Computed values

Calculations on PbS2Ta [P63/mmc] with DFT (PBEsol) yield a formation energy of -0.95 eV/atom.